Me2S2 adsorbed on α-cristobalite SiO2(101) with 4.9 single silanols per nm², coverage 0.61 per nm², intact / ωB97M-V//r2SCAN+rVV10 (remark: the same calculation in r2SCAN+rVV10 missed its lab check) / adsorption energy (negative if bound) -0.55 eV
SiMe3(OMe) adsorbed on bare α-Al2O3(0001), adsorbed as the whole molecule, 0.73 per square nanometre / RPA@PBEsol//r2SCAN+rVV10 (remark: not checked against measurements; at best metastable, as a reacted form is lower in r2SCAN+rVV10) / adsorption energy (negative if bound) -1.75 eV